formula	case	functional	remark	result
pristine RuAl (110) facet	surface Ru atom (bonded to 6 Al and 4 Ru, and to O of the adsorbate; level with the adsorbate-free surface's top heavy atom; one of 2 alike) beside intact adsorbed OH, 1.00 nm⁻² coverage	RPBE ΔSCF on r²SCAN+rVV10 geometries	its lab check passed, but had no case like this; its calibration, in a metal, may not carry over	core-level Ru 3d5/2 binding energy (from the Fermi level, calibrated to one measured line) 278.68 eV
pristine ruthenium (0001) substrate	surface Ru atom (bonded to 9 Ru, and to O of the adsorbate; level with the adsorbate-free surface's top heavy atom; one of 2 alike) beside intact adsorbed HCHO, 0.99 nm⁻² coverage	RPBE ΔSCF on r²SCAN+rVV10 geometries	-	core-level Ru 3d5/2 binding energy (from the Fermi level, calibrated to one measured line) 279.80 eV; core-level Ru 3d5/2 binding-energy shift (relative to the substrate's own line) -0.19 eV
pristine tungsten (110) substrate	Ru atom (bonded to 4 O) of intact adsorbed RuO4, 0.88 nm⁻² coverage	r²SCAN ΔSCF on r²SCAN+rVV10 geometries	its lab check passed, but had no case like this; partly dissociated, with a bond stretched by over 18%; its calibration, in a metal, may not carry over; at best metastable, as a reacted form is lower; less sure for a transition metal in a compound	core-level Ru 3d5/2 binding energy (from the Fermi level, calibrated to one measured line) 280.96 eV
Mo(110), with half a layer of O in threefold hollows (2×1)	Ru atom (bonded to 6 C, and to 2 O and Mo of the surface) of intact adsorbed (benzene)(1,3-cyclohexadiene)ruthenium, coverage 0.89 per nm²	r²SCAN ΔSCF on r²SCAN+rVV10 geometries	its lab check passed, but had no case like this; partly dissociated, with a bond stretched by over 18%; its calibration, in a metal, may not carry over; at best metastable, as a reacted form is lower; less sure for a transition metal in a compound	core-level Ru 3d5/2 binding energy (from the Fermi level, calibrated to one measured line) 279.83 eV
hydroxylated α-Al2O3(0001) termination with 15.3 μ-OH/nm²	Ru atom (in C8H8O2Ru; bonded to 6 C, and to O of the surface) of the adsorbed product of the step Ru(chd)(CO)3 → Ru(chd)(CO)2* + CO (chd = 1,3-cyclohexadiene), 0.73 nm⁻² coverage	PBEsol ΔSCF on r²SCAN+rVV10 geometries	its lab check passed, but had no case like this; its calibration, in a metal, may not carry over; the product may have lower forms; less sure for a transition metal in a compound	core-level Ru 3d5/2 binding energy (from the vacuum level of the adsorbate-free surface, calibrated to one measured line) 285.33 eV
p(2×2)-O/Ir(111) (0.25 ML, fcc hollow)	Ru atom (bonded to 4 O) of intact adsorbed RuO4, 0.98 nm⁻² coverage	r²SCAN ΔSCF on r²SCAN+rVV10 geometries	its lab check passed, but had no case like this; its calibration, in a metal, may not carry over; a bond of the surface opens; less sure for a transition metal in a compound	core-level Ru 3d5/2 binding energy (from the Fermi level, calibrated to one measured line) 282.45 eV